Relaxed structures from a DFT study of Cl substituting for Cu at the metastable form of the coincidence interface of Al-terminated θ-CuAl2(001) with Ta-terminated WC-type TaN(0001)

They can include metastable forms and reference structures, such as a clean host or a free molecule. Learned potentials proposed many of the starting structures, and made any amorphous part.

A periodic cell (Al62Cu31N45Ta60), relaxed in r2SCAN with the first 48 atoms held:
198
Lattice="6.0007 6.0007 0 -12.0015 6.0007 0 -0.606 -0.1212 23.9864" pbc="T T T"
Cu -1.66 2.664 0.039
Cu 0.031 4.351 0.043
Al -8.391 5.079 0.221
Al -3.814 6.517 0.208
Al -0.982 6.486 0.233
Al 1.763 6.913 0.218
Al -7.09 9.76 0.18
Al -3.794 3.675 0.252
Al -6.525 7.131 0.318
Al -4.448 9.22 0.32
Al 0.665 2.027 0.424
Al 2.387 4.179 0.419
Al 4.504 6.298 0.414
Al -0.2 8.895 1.339
N -9.244 5.205 20.308
N -4.458 6.418 20.344
N -7.236 7.208 20.335
N -5.248 9.198 20.336
N -0.849 2.811 20.407
N -3.647 3.6 20.357
N -6.449 4.395 20.377
N 1.171 4.793 20.398
N -1.64 5.608 20.356
N -12.043 5.995 20.354
N 3.167 6.791 20.399
N 0.359 7.603 20.383
N -10.034 8.004 20.353
N -2.434 8.411 20.378
N -8.046 10.007 20.364
Ta -4.007 1.992 21.831
Ta -2.058 4.021 21.84
Ta -4.83 4.807 21.794
Ta -7.667 5.622 21.779
Ta -0.032 5.969 21.827
Ta -10.415 6.375 21.762
Ta -2.847 6.792 21.793
Ta -8.406 8.381 21.798
Ta -3.663 9.628 21.781
Ta -6.42 10.367 21.802
Ta -1.217 1.165 21.878
Ta 0.796 3.179 21.876
Ta 2.786 5.175 21.927
Ta -5.641 7.603 21.858
Ta -0.816 8.777 21.917
Cu -6.507 4.689 23.848
Cu -2.725 8.471 23.845
Cu -11.469 5.581 23.948
Cu -9.609 7.434 23.943
Cu -8.249 8.476 1.94
Cu -5.812 10.951 1.925
Cu -2.862 2.062 1.955
Cu 0.607 5.543 1.969
Cu -5.371 5.34 2.073
Cu -2.66 8.101 2.052
Al -1.385 4.058 2.473
Al -9.706 6.366 2.547
Al -0.6 1.247 2.995
Al 1.417 3.265 3.017
Al -7.707 4.443 3.207
Al -4.594 9.236 3.228
Al 4.258 4.417 3.257
Al -3.303 6.048 3.317
Al -6.508 7.265 3.259
Al -4.619 3.233 3.373
Al 2.43 6.248 3.374
Al -0.572 7.313 3.376
Cu -2.552 2.325 4.322
Cu 0.353 5.254 4.326
Cu -8.633 8.183 4.262
Cu -5.566 11.304 4.279
Cu -2.594 8.328 4.417
Cu -5.573 5.284 4.468
Al -0.491 3.204 5.379
Al -10.632 7.31 5.398
Al -6.662 9.24 5.371
Al -3.471 4.343 5.541
Al 2.401 4.251 5.524
Al 4.362 6.253 5.494
Al -4.649 7.359 5.515
Al -3.538 10.418 5.524
Al -6.571 3.273 5.596
Al -7.61 6.202 5.633
Al 1.36 7.367 5.616
Al -1.694 6.305 5.669
Cu -2.488 2.292 6.714
Cu 0.375 5.266 6.718
Cu -8.675 8.214 6.714
Cu -5.65 11.463 6.734
Cu -5.412 5.296 6.925
Cu -2.658 8.43 6.861
Al -5.14 9.185 7.446
Al -0.519 7.511 7.798
Al -7.722 10.3 7.79
Al 2.389 6.243 7.942
Al -9.562 6.173 8.009
Al -0.98 3.682 8.147
Al -7.349 4.315 8.063
Al -6.727 7.091 8.082
Al 1.609 3.521 8.201
Al -3.364 4.645 8.229
Al -3.944 7.132 8.43
Al -0.833 0.983 8.502
Cu -5.265 3.337 8.864
Cu -2.93 2.316 9.033
Cu -3.422 9.63 9.033
Cu 0.186 5.623 9.105
Cu -5.616 10.89 9.12
Cu -8.543 8.302 9.158
Al 0.361 7.587 10.714
Al -7.829 10.121 10.739
Al -0.906 2.769 10.819
Al -6.536 4.352 10.796
Al -9.404 5.252 10.845
Al -1.664 5.545 10.762
Al -7.214 7.115 10.813
Al -10.245 7.888 10.807
Al -5.176 9.126 10.829
Al -3.708 3.63 10.891
Al 1.353 4.627 10.866
Al -4.447 6.346 10.858
Al 3.23 6.743 10.868
Al -2.439 8.327 10.877
Cu -0.166 0.22 10.996
Ta -4.033 1.967 13.111
Ta 0.772 3.182 13.107
Ta -2.02 3.985 13.096
Ta -4.844 4.779 13.118
Ta 2.791 5.182 13.108
Ta -7.639 5.578 13.079
Ta -0.017 5.979 13.113
Ta -10.424 6.387 13.14
Ta -2.828 6.772 13.115
Ta -5.629 7.585 13.093
Ta -8.428 8.398 13.088
Ta -0.828 8.772 13.097
Ta -3.622 9.578 13.143
Ta -6.411 10.391 13.124
Ta -1.232 1.196 13.174
N -0.84 2.804 14.597
N -3.642 3.592 14.575
N -6.446 4.39 14.572
N 1.17 4.793 14.581
N -9.236 5.194 14.582
N -1.629 5.595 14.577
N -12.04 5.999 14.59
N -4.441 6.395 14.577
N 3.162 6.791 14.597
N -7.244 7.199 14.556
N 0.36 7.586 14.581
N -10.035 8.005 14.578
N -2.432 8.384 14.579
N -5.237 9.195 14.579
N -8.032 9.997 14.575
Ta -1.236 1.196 16.038
Ta -4.036 1.991 16.024
Ta 0.767 3.197 16.028
Ta -2.036 3.993 16.022
Ta -4.835 4.789 16.015
Ta 2.766 5.193 16.029
Ta -7.634 5.592 16.004
Ta -0.031 5.99 16.022
Ta -10.434 6.396 16.017
Ta -2.833 6.788 16.017
Ta -5.635 7.592 16.007
Ta -8.434 8.395 16.007
Ta -0.833 8.789 16.018
Ta -3.632 9.589 16.014
Ta -6.434 10.394 16.017
N -0.838 2.8 17.488
N -3.639 3.594 17.475
N -6.439 4.392 17.466
N 1.164 4.797 17.487
N -9.236 5.197 17.456
N -1.636 5.596 17.476
N -12.043 6 17.472
N -4.44 6.397 17.464
N 3.161 6.797 17.49
N -7.238 7.198 17.456
N 0.363 7.597 17.48
N -10.04 8.005 17.467
N -2.433 8.395 17.47
N -5.239 9.196 17.46
N -8.042 10.001 17.47
Ta -1.238 1.199 18.948
Ta -4.038 1.993 18.938
Ta 0.762 3.198 18.945
Ta -2.037 3.996 18.933
Ta -4.839 4.795 18.918
Ta 2.764 5.197 18.949
Ta -7.635 5.594 18.903
Ta -0.033 5.997 18.937
Ta -10.439 6.4 18.904
Ta -2.835 6.798 18.918
Ta -5.637 7.597 18.911
Ta -8.437 8.399 18.912
Ta -0.835 8.796 18.941
Ta -3.634 9.595 18.905
Ta -6.439 10.398 18.916

A periodic cell (Al62ClCu30N45Ta60), relaxed in r2SCAN with the first 48 atoms held:
198
Lattice="6.0007 6.0007 0 -12.0015 6.0007 0 -0.606 -0.1212 23.9864" pbc="T T T"
Cu -1.66 2.664 0.039
Cu 0.031 4.351 0.043
Al -8.391 5.079 0.221
Al -3.814 6.517 0.208
Al -0.982 6.486 0.233
Al 1.763 6.913 0.218
Al -7.09 9.76 0.18
Al -3.794 3.675 0.252
Al -6.525 7.131 0.318
Al -4.448 9.22 0.32
Al 0.665 2.027 0.424
Al 2.387 4.179 0.419
Al 4.504 6.298 0.414
Al -0.2 8.895 1.339
N -9.244 5.205 20.308
N -4.458 6.418 20.344
N -7.236 7.208 20.335
N -5.248 9.198 20.336
N -0.849 2.811 20.407
N -3.647 3.6 20.357
N -6.449 4.395 20.377
N 1.171 4.793 20.398
N -1.64 5.608 20.356
N -12.043 5.995 20.354
N 3.167 6.791 20.399
N 0.359 7.603 20.383
N -10.034 8.004 20.353
N -2.434 8.411 20.378
N -8.046 10.007 20.364
Ta -4.007 1.992 21.831
Ta -2.058 4.021 21.84
Ta -4.83 4.807 21.794
Ta -7.667 5.622 21.779
Ta -0.032 5.969 21.827
Ta -10.415 6.375 21.762
Ta -2.847 6.792 21.793
Ta -8.406 8.381 21.798
Ta -3.663 9.628 21.781
Ta -6.42 10.367 21.802
Ta -1.217 1.165 21.878
Ta 0.796 3.179 21.876
Ta 2.786 5.175 21.927
Ta -5.641 7.603 21.858
Ta -0.816 8.777 21.917
Cu -6.507 4.689 23.848
Cu -2.725 8.471 23.845
Cu -11.469 5.581 23.948
Cu -9.609 7.434 23.943
Cu -8.235 8.438 1.938
Cu -5.787 10.892 1.924
Cu -2.842 2.006 1.964
Cu -5.315 5.318 2.049
Cu 0.621 5.539 1.972
Cu -2.612 8.017 2.053
Al -1.339 3.985 2.447
Al -9.691 6.326 2.534
Al -0.586 1.174 3.02
Al 1.468 3.23 2.995
Al -7.738 4.366 3.212
Al -4.567 9.153 3.228
Al -3.249 5.947 3.323
Al -6.509 7.217 3.256
Al -7.694 10.329 3.284
Al -4.564 3.211 3.364
Al 2.464 6.169 3.385
Al -0.527 7.289 3.406
Cu -2.544 2.254 4.34
Cu 0.36 5.169 4.321
Cu -8.613 8.138 4.283
Cu -5.537 11.224 4.276
Cu -5.583 5.214 4.403
Cu -2.58 8.222 4.435
Al -0.503 3.148 5.432
Al -10.591 7.201 5.394
Al -6.597 9.149 5.431
Al 2.39 4.193 5.544
Al 4.341 6.152 5.5
Al -4.615 7.24 5.463
Al -7.676 6.107 5.592
Al 1.354 7.297 5.646
Al -0.583 9.19 5.585
Al -3.54 10.254 5.604
Al -3.503 4.25 5.666
Al -1.679 6.207 5.679
Cu 0.374 5.235 6.741
Cu -8.642 8.158 6.724
Cu -5.628 11.2 6.708
Cu -2.539 2.183 6.779
Cu -5.556 5.192 6.768
Cu -2.629 8.29 6.952
Al -0.306 1.405 7.526
Al -5.075 8.784 7.559
Al 4.139 4.354 7.75
Al -1.652 4.214 7.866
Al -0.569 7.28 7.933
Al -3.501 6.263 7.98
Al -4.431 3.07 8.059
Al 1.39 3.34 8.083
Al -9.705 6.247 8.099
Al 2.213 6.266 8.094
Al -6.835 6.918 8.12
Al -7.245 4.043 8.153
Cu -3.446 9.793 8.946
Cu -5.78 10.621 9.01
Cu -5.236 5.092 9.132
Cu 0.047 5.302 9.25
Cu -8.591 8.366 9.184
Cl -1.149 1.369 9.868
Al 0.227 7.622 10.688
Al -0.719 3.429 10.829
Al -3.745 3.658 10.777
Al 1.644 4.396 10.758
Al -1.829 5.766 10.754
Al 2.748 6.753 10.784
Al -7.202 7.168 10.832
Al -2.459 8.474 10.839
Al -7.736 10.122 10.762
Al -6.584 4.426 10.904
Al -9.279 5.248 10.877
Al -4.469 6.504 10.851
Al -10.19 7.795 10.902
Al -5.12 9.19 10.864
Cu -11.777 5.779 11.076
Ta -1.22 1.201 13.113
Ta -4.043 1.998 13.066
Ta 0.781 3.186 13.114
Ta -2.052 4.001 13.074
Ta -4.842 4.804 13.129
Ta 2.807 5.2 13.088
Ta -7.64 5.608 13.115
Ta -0.014 5.973 13.055
Ta -2.83 6.803 13.116
Ta -5.632 7.608 13.108
Ta -8.422 8.411 13.117
Ta -0.829 8.787 13.1
Ta -10.409 6.399 13.182
Ta -3.617 9.6 13.169
Ta -6.418 10.387 13.168
N -0.844 2.802 14.57
N -3.648 3.601 14.565
N -6.444 4.401 14.58
N 1.173 4.806 14.562
N -9.234 5.205 14.614
N -1.628 5.604 14.552
N -12.051 6.02 14.595
N -4.44 6.411 14.583
N 3.172 6.809 14.562
N -7.241 7.215 14.583
N 0.363 7.587 14.552
N -10.031 8.017 14.597
N -2.428 8.398 14.588
N -5.232 9.206 14.605
N -8.037 10.009 14.592
Ta -1.238 1.206 16.023
Ta -4.035 1.997 16.008
Ta 0.764 3.207 16.023
Ta -2.035 3.999 16.009
Ta -4.833 4.796 16.015
Ta 2.764 5.205 16.02
Ta -7.631 5.6 16.022
Ta -0.031 5.998 16.003
Ta -10.437 6.407 16.034
Ta -2.829 6.795 16.017
Ta -5.632 7.6 16.021
Ta -8.434 8.406 16.023
Ta -0.829 8.794 16.018
Ta -3.629 9.598 16.031
Ta -6.436 10.406 16.033
N -0.84 2.807 17.479
N -3.637 3.597 17.467
N -6.436 4.395 17.47
N 1.162 4.805 17.479
N -9.236 5.203 17.467
N -1.633 5.6 17.466
N -12.047 6.011 17.476
N -4.436 6.401 17.466
N 3.16 6.804 17.48
N -7.237 7.205 17.466
N 0.365 7.599 17.47
N -10.043 8.014 17.473
N -2.429 8.399 17.472
N -5.238 9.202 17.471
N -8.045 10.011 17.475
Ta -1.24 1.204 18.945
Ta -4.037 1.996 18.932
Ta 0.761 3.203 18.943
Ta -2.036 3.999 18.928
Ta -4.837 4.796 18.919
Ta 2.762 5.202 18.946
Ta -7.633 5.597 18.909
Ta -0.033 6 18.931
Ta -10.44 6.404 18.909
Ta -2.833 6.799 18.919
Ta -5.636 7.599 18.917
Ta -8.438 8.404 18.918
Ta -0.833 8.797 18.941
Ta -3.633 9.597 18.912
Ta -6.44 10.402 18.92

A periodic cell (Al62ClCu30N45Ta60), relaxed in r2SCAN with the first 48 atoms held:
198
Lattice="6.0007 6.0007 0 -12.0015 6.0007 0 -0.606 -0.1212 23.9864" pbc="T T T"
Cu -1.66 2.664 0.039
Cu 0.031 4.351 0.043
Al -8.391 5.079 0.221
Al -3.814 6.517 0.208
Al -0.982 6.486 0.233
Al 1.763 6.913 0.218
Al -7.09 9.76 0.18
Al -3.794 3.675 0.252
Al -6.525 7.131 0.318
Al -4.448 9.22 0.32
Al 0.665 2.027 0.424
Al 2.387 4.179 0.419
Al 4.504 6.298 0.414
Al -0.2 8.895 1.339
N -9.244 5.205 20.308
N -4.458 6.418 20.344
N -7.236 7.208 20.335
N -5.248 9.198 20.336
N -0.849 2.811 20.407
N -3.647 3.6 20.357
N -6.449 4.395 20.377
N 1.171 4.793 20.398
N -1.64 5.608 20.356
N -12.043 5.995 20.354
N 3.167 6.791 20.399
N 0.359 7.603 20.383
N -10.034 8.004 20.353
N -2.434 8.411 20.378
N -8.046 10.007 20.364
Ta -4.007 1.992 21.831
Ta -2.058 4.021 21.84
Ta -4.83 4.807 21.794
Ta -7.667 5.622 21.779
Ta -0.032 5.969 21.827
Ta -10.415 6.375 21.762
Ta -2.847 6.792 21.793
Ta -8.406 8.381 21.798
Ta -3.663 9.628 21.781
Ta -6.42 10.367 21.802
Ta -1.217 1.165 21.878
Ta 0.796 3.179 21.876
Ta 2.786 5.175 21.927
Ta -5.641 7.603 21.858
Ta -0.816 8.777 21.917
Cu -6.507 4.689 23.848
Cu -2.725 8.471 23.845
Cu -11.469 5.581 23.948
Cu -9.609 7.434 23.943
Cu -2.781 1.95 1.941
Cu -5.69 10.793 1.934
Cu 0.708 5.464 1.96
Cu -8.124 8.359 1.959
Cu -5.218 5.203 2.068
Cu -2.504 7.904 2.068
Al -1.196 3.864 2.463
Al -9.563 6.22 2.583
Al -0.425 1.048 2.997
Al 1.616 3.106 3.007
Al -7.613 4.272 3.301
Al 2.646 6.025 3.281
Al -6.351 7.105 3.285
Al -4.424 9.034 3.256
Al -4.462 3.107 3.356
Al -3.191 5.884 3.352
Al -0.42 7.165 3.378
Al -7.504 10.18 3.38
Cu -2.356 2.139 4.264
Cu 0.552 5.048 4.293
Cu -8.449 7.977 4.311
Cu -5.321 11.108 4.285
Cu -5.407 5.1 4.471
Cu -2.434 8.078 4.489
Al -0.287 2.998 5.417
Al 2.611 4.059 5.523
Al 4.602 6.022 5.489
Al -10.454 7.085 5.503
Al 1.574 7.145 5.539
Al -6.331 8.94 5.471
Al -3.298 4.116 5.643
Al -1.472 5.997 5.642
Al -0.385 9.045 5.575
Al -7.447 5.958 5.698
Al -4.374 7.029 5.677
Al -3.323 10.072 5.698
Cu -2.273 2.03 6.629
Cu 0.632 5.027 6.732
Cu -8.431 8.017 6.718
Cu -5.393 11.018 6.692
Cu -5.332 4.973 6.895
Cu -2.454 8.053 7.06
Al -0.193 7.129 7.653
Al -4.903 8.675 7.754
Al -7.504 10.104 7.75
Al -0.229 1.015 7.928
Al -1.255 3.945 7.932
Al 2.648 6.044 7.874
Al -4.242 2.882 7.959
Al 1.566 3.136 8.007
Al -9.458 6.142 8.049
Al -3.199 5.887 8.07
Al -6.954 3.653 8.228
Al -6.547 6.693 8.288
Cu -2.205 1.941 8.994
Cu -3.203 9.79 8.977
Cu -8.436 8.251 9.125
Cu -5.492 10.825 9.081
Cu -5.02 4.736 9.343
Cl -0.002 6.107 9.993
Al -3.39 3.365 10.698
Al 1.608 4.394 10.726
Al -7.706 10.106 10.68
Al -0.788 2.797 10.788
Al -6.857 4.56 10.834
Al -2.138 5.592 10.811
Al -4.605 6.556 10.801
Al -10.192 7.792 10.772
Al -5.138 9.17 10.83
Cu -0.203 0.233 10.913
Al -9.488 5.257 10.887
Al 3.157 6.718 10.878
Al -7.29 7.208 10.893
Al 0.373 8.247 10.873
Al -2.48 8.402 10.902
Ta -1.247 1.218 13.148
Ta -4.057 2.007 13.096
Ta 0.747 3.227 13.079
Ta -2.042 4.02 13.071
Ta -4.861 4.805 13.059
Ta 2.756 5.214 13.091
Ta -7.681 5.642 13.117
Ta -0.05 6.022 13.105
Ta -10.457 6.428 13.141
Ta -2.865 6.814 13.125
Ta -5.669 7.626 13.107
Ta -8.474 8.455 13.092
Ta -0.877 8.826 13.136
Ta -6.432 10.422 13.114
Ta -3.655 9.619 13.16
N -0.86 2.831 14.576
N -3.664 3.626 14.554
N -6.457 4.428 14.57
N 1.137 4.831 14.563
N -9.268 5.23 14.599
N -1.647 5.626 14.565
N -12.066 6.029 14.59
N -4.47 6.411 14.564
N 3.141 6.82 14.581
N -7.269 7.238 14.575
N 0.335 7.609 14.574
N -10.062 8.04 14.578
N -2.464 8.416 14.6
N -5.262 9.226 14.59
N -8.055 10.03 14.574
Ta -1.254 1.219 16.026
Ta -4.052 2.013 16.015
Ta 0.746 3.222 16.018
Ta -2.053 4.015 16.01
Ta -4.851 4.811 16.003
Ta 2.747 5.219 16.02
Ta -7.651 5.617 16.015
Ta -0.05 6.014 16.019
Ta -10.455 6.422 16.021
Ta -2.852 6.81 16.018
Ta -5.654 7.614 16.013
Ta -8.454 8.422 16.011
Ta -0.85 8.812 16.025
Ta -3.652 9.615 16.024
Ta -6.455 10.419 16.018
N -0.851 2.817 17.48
N -3.65 3.61 17.467
N -6.448 4.409 17.466
N 1.151 4.814 17.482
N -9.251 5.215 17.461
N -1.648 5.61 17.471
N -12.058 6.018 17.471
N -4.452 6.41 17.462
N 3.149 6.814 17.483
N -7.251 7.216 17.46
N 0.352 7.612 17.477
N -10.055 8.023 17.467
N -2.445 8.41 17.472
N -5.254 9.213 17.465
N -8.056 10.02 17.47
Ta -1.245 1.208 18.945
Ta -4.044 2.002 18.934
Ta 0.755 3.208 18.942
Ta -2.043 4.004 18.929
Ta -4.844 4.802 18.916
Ta 2.757 5.207 18.945
Ta -7.641 5.603 18.905
Ta -0.04 6.005 18.934
Ta -10.447 6.41 18.905
Ta -2.841 6.805 18.919
Ta -5.644 7.605 18.913
Ta -8.445 8.409 18.913
Ta -0.841 8.804 18.942
Ta -3.641 9.604 18.908
Ta -6.447 10.407 18.916

A slab (Al62ClCu30N45Ta60), relaxed in r2SCAN with the first 48 atoms held:
198
Lattice="6.0007 6.0007 0 -12.0015 6.0007 0 0 0 35.87" pbc="T T F"
N 1.967 2.003 13.746
N -9.244 5.205 13.701
N -1.64 5.608 13.749
N 5.959 5.995 13.748
N -4.458 6.418 13.737
N -7.236 7.208 13.728
N -5.248 9.198 13.729
N -0.849 2.811 13.8
N -3.647 3.6 13.75
N 3.955 4.006 13.758
N -6.449 4.395 13.77
N 1.171 4.793 13.791
N 3.167 6.791 13.792
N 0.359 7.603 13.777
N -2.434 8.411 13.771
Ta -2.058 4.021 15.233
Ta -4.83 4.807 15.187
Ta -7.667 5.622 15.172
Ta -0.032 5.969 15.22
Ta -10.415 6.375 15.155
Ta -2.847 6.792 15.186
Ta 1.994 7.993 15.224
Ta -8.406 8.381 15.191
Ta -3.663 9.628 15.174
Ta -6.42 10.367 15.196
Ta -1.217 1.165 15.271
Ta 0.796 3.179 15.269
Ta 2.786 5.175 15.32
Ta -5.641 7.603 15.251
Ta -0.816 8.777 15.311
Cu -6.507 4.689 17.241
Cu -2.725 8.471 17.238
Cu -9.609 7.434 17.337
Cu -5.468 11.582 17.341
Cu -2.266 2.542 17.418
Cu -0.575 4.23 17.422
Al -4.4 3.554 17.631
Al -8.997 4.958 17.6
Al -4.42 6.395 17.588
Al -1.588 6.365 17.612
Al 1.157 6.792 17.597
Al -7.696 9.639 17.56
Al -7.13 7.01 17.697
Al -5.054 9.099 17.7
Al 0.059 1.906 17.804
Al 1.781 4.058 17.799
Al 3.898 6.176 17.794
Al -0.806 8.773 18.719
Ta -1.244 1.205 6.514
Ta 0.756 3.206 6.514
Ta -2.041 4.003 6.514
Ta -4.841 4.802 6.507
Ta 2.757 5.206 6.514
Ta -7.642 5.603 6.5
Ta -0.041 6.003 6.515
Ta -10.445 6.406 6.503
Ta -2.84 6.802 6.507
Ta -5.642 7.604 6.5
Ta 1.959 8.003 6.515
Ta -8.445 8.406 6.504
Ta -0.84 8.802 6.508
Ta -3.642 9.604 6.5
Ta -6.445 10.406 6.504
N 1.955 2.007 7.98
N -0.843 2.805 7.99
N -3.642 3.602 7.987
N 3.955 4.007 7.981
N -6.442 4.402 7.979
N 1.157 4.805 7.99
N -9.245 5.205 7.973
N -1.641 5.603 7.987
N 5.955 6.007 7.98
N -4.442 6.403 7.978
N 3.157 6.805 7.991
N -7.245 7.206 7.973
N 0.358 7.604 7.988
N -2.441 8.404 7.979
N -5.245 9.206 7.974
Ta -1.239 1.199 9.416
Ta 0.762 3.2 9.416
Ta -2.037 3.998 9.415
Ta -4.837 4.797 9.406
Ta 2.762 5.2 9.417
Ta -7.637 5.598 9.396
Ta -0.036 5.998 9.416
Ta -10.44 6.4 9.399
Ta -2.836 6.798 9.405
Ta -5.637 7.599 9.397
Ta 1.964 7.998 9.416
Ta -8.439 8.401 9.401
Ta -0.836 8.798 9.41
Ta -3.637 9.599 9.396
Ta -6.439 10.401 9.402
N -9.241 5.201 10.847
N 1.957 2.006 10.859
N -0.841 2.802 10.879
N -3.64 3.599 10.87
N 3.957 4.005 10.863
N -6.441 4.398 10.861
N 1.161 4.802 10.88
N -1.638 5.602 10.87
N 5.956 6.005 10.86
N -4.441 6.402 10.858
N 3.16 6.801 10.881
N -7.241 7.203 10.851
N 0.36 7.602 10.875
N -2.436 8.402 10.861
N -5.242 9.202 10.852
Ta -1.239 1.201 12.338
Ta 0.761 3.2 12.336
Ta -2.037 3.999 12.325
Ta -4.84 4.797 12.311
Ta 2.762 5.2 12.34
Ta -7.637 5.597 12.295
Ta -0.035 6 12.329
Ta -10.441 6.402 12.294
Ta -2.836 6.801 12.311
Ta -5.639 7.6 12.303
Ta 1.962 7.997 12.33
Ta -8.439 8.402 12.305
Ta -0.837 8.799 12.333
Ta -3.636 9.598 12.295
Ta -6.441 10.401 12.306
Cu -3.45 1.91 19.34
Cu -8.82 8.33 19.331
Cu -6.383 10.76 19.288
Cu 0.031 5.389 19.374
Cu -3.195 7.878 19.441
Cu -5.955 5.175 19.458
Al -1.935 3.88 19.844
Al -10.266 6.222 19.882
Al -1.145 1.072 20.347
Al 0.875 3.117 20.394
Al -8.297 4.281 20.61
Al -5.146 9.024 20.601
Al 3.751 4.224 20.693
Al -3.904 5.854 20.731
Al -7.074 7.104 20.662
Al -5.171 3.084 20.77
Al 1.898 6.066 20.754
Al -1.117 7.133 20.777
Cu -6.05 11.151 21.597
Cu -3.07 2.176 21.688
Cu -9.18 8.073 21.671
Cu -0.174 5.068 21.764
Cu -3.147 8.111 21.816
Cu -6.15 5.094 21.856
Al 0.818 1.171 22.823
Al -1.088 3.07 22.935
Al 3.855 6.091 22.86
Al -7.072 9.034 22.86
Al -4.056 10.198 22.896
Al -4.079 4.171 23.047
Al 1.888 4.171 22.962
Al -8.187 6.047 22.997
Al -2.219 6.043 23.048
Al -5.179 7.087 23.011
Al 0.809 7.147 23.028
Al -1.116 9.079 23.055
Cu -6.113 11.131 23.989
Cu -3.098 2.089 24.122
Cu -9.158 8.131 24.082
Cu -0.154 5.112 24.21
Cu -3.176 8.126 24.226
Cu -6.168 5.075 24.373
Al -0.977 1.198 25.076
Al 3.788 4.226 25.118
Al -5.292 9.095 25.067
Al -5.086 2.967 25.238
Al -10.067 6.086 25.225
Al -7.18 7.19 25.241
Al 0.845 3.109 25.311
Al -1.17 7.112 25.323
Al -2.171 4.093 25.37
Al -4.094 6.013 25.383
Al 1.85 6.218 25.448
Al -2.24 10.094 25.478
Cu -6.212 10.986 26.458
Cu -9.139 8.159 26.639
Cu -3.624 8.156 26.628
Cu -0.196 5.128 26.777
Cu -6.099 4.429 26.983
Cu 3.955 6.49 27.117
Al 0.603 1.028 27.457
Al -6.241 8.587 27.538
Al -1.322 2.827 27.633
Al -3.721 4.086 27.576
Al -7.985 6.035 27.577
Al 0.196 7.834 27.575
Al -4.179 10.493 27.677
Al -2.283 6.431 27.773
Al 3.772 4.207 27.871
Al 1.221 3.492 28.013
Al -4.997 6.324 28.073
Al 1.859 6.045 28.216
Al -1.904 9.258 28.219
Al -4.039 8.342 29.35
Cl -2.658 3.272 29.544
